Calculated properties

formula & system & method & remark & log10 of the uptake rate on O-covered Ru over that on HfO2 (150 °C) & log10 of the uptake rate on O-covered Ru over that on HfO2 (250 °C) & log10 of the uptake rate on O-covered Ru over that on HfO2 (350 °C) \\
\hline
Ru(0001), with a quarter layer of O in hcp hollows (2×2) versus amorphous HfO2 with 6.7 OH per nm² & initial uptake of tetrakis(dimethylamido)hafnium with no inhibitor, partial pressure of the precursor: 10 Pa & transition-state theory on rev-vdW-DF2//r²SCAN+rVV10 (no better than guessing on published processes) & this method missed its lab check on sticking probabilities; first steps on ideal surfaces, not a film's selectivity; one patch of a glass that a learned potential made; this approach missed its lab check on selectivity; uptake on O-covered Ru may be too high & 0.0 & 0.0 & 0.2 \\